First-principles data

In2SeS (space group P3m1); r²SCAN+rVV10; overall nucleus-to-nucleus thickness of the 2D sheet: 5.19 Å; monolayer strain on release from the crystal: 0.2 %; interlayer d-spacing of the bulk: 9.24 Å; distance of closest approach between atoms of different layers: 4.06 Å
TeSeO4 (space group Pmmn); r²SCAN+rVV10; overall nucleus-to-nucleus thickness of the 2D sheet: 2.47 Å; interlayer d-spacing of the bulk: 4.10 Å; distance of closest approach between atoms of different layers: 3.07 Å
AgPtCl6 (silver platinum chloride) (space group C2/c); r²SCAN+rVV10; overall nucleus-to-nucleus thickness of the 2D sheet: 2.96 Å; interlayer d-spacing of the bulk: 5.56 Å; distance of closest approach between atoms of different layers: 3.37 Å
Ta2VS6 (space group C2/m); r²SCAN+rVV10; overall nucleus-to-nucleus thickness of the 2D sheet: 3.06 Å; interlayer d-spacing of the bulk: 6.02 Å; distance of closest approach between atoms of different layers: 3.59 Å
Li2ZrCl6 (space group R-3); r²SCAN+rVV10; overall nucleus-to-nucleus thickness of the 2D sheet: 2.79 Å; monolayer strain on release from the crystal: 0.0 %; interlayer d-spacing of the bulk: 5.83 Å; distance of closest approach between atoms of different layers: 3.67 Å
MnS2 (manganese sulfide) (space group C2/m); r²SCAN+rVV10; overall nucleus-to-nucleus thickness of the 2D sheet: 2.70 Å; monolayer strain on release from the crystal: 0.0 %; interlayer d-spacing of the bulk: 5.77 Å; distance of closest approach between atoms of different layers: 3.63 Å
CuP4Se3Cl (space group P21/c); r²SCAN+rVV10; overall nucleus-to-nucleus thickness of the 2D sheet: 9.88 Å; interlayer d-spacing of the bulk: 12.10 Å; distance of closest approach between atoms of different layers: 3.37 Å
PaOBr2 (space group R3m); r²SCAN+rVV10; overall nucleus-to-nucleus thickness of the 2D sheet: 4.30 Å; monolayer strain on release from the crystal: 0.0 %; interlayer d-spacing of the bulk: 7.43 Å; distance of closest approach between atoms of different layers: 3.84 Å